Computed values

Formula & Space group & experimental value & Method & Result \\
\hline
TlP$_6$Cl & No. 7 & - & r2SCAN+rVV10 & magnetization M 0.00 μ_B/atom \\
Cr$_2$Nb$_4$O$_{13}$ & No. 8 & - & r2SCAN+U & D$_{calc}$ 4.56 g/cm^3; ΔE vs. competing phases 90 meV/atom \\
CaZnSn & No. 186 & - & r²SCAN & D$_{calc}$ 5.26 g/cm^3; ΔE vs. competing phases -58 meV/atom; atomization energy per atom 2.86 eV per atom; density of states at the Fermi energy 0.09 per eV per atom \\
TeOF$_2$ & No. 4 & - & DD-r2SCANH with spin-orbit coupling & computed band gap 7.28 eV \\
Cs$_2$SnAs$_2$ & No. 72 & - & GGA-PBE & D$_{calc}$ 4.25 g/cm^3; ΔE vs. competing phases -40 meV/atom; atomization energy per atom 2.56 eV per atom \\
Cr2F5 & C2/c & - & r²SCAN & magnetization M 1.00 μ_B/atom \\
CoPd$_3$ & No. 62 & CoPd3 (phase not stated): ordered moment 1.92 μB (for Co, neutron diffraction), saturation moment per atom 0.84 μB & r²SCAN & maximum on-site magnetic moment 2.34 Bohr magnetons; spontaneous magnetization 0.62 T; absolute spin polarisation at the Fermi level 55 %; lowest energy among non-FM spin configurations, referenced to FM 54 meV per magnetic atom \\
LuAu$_3$Te$_3$ & No. 167 & - & r2SCAN+rVV10 & D$_{calc}$ 10.16 g/cm^3; ΔE vs. competing phases 224 meV/atom; atomization energy per atom 3.73 eV per atom \\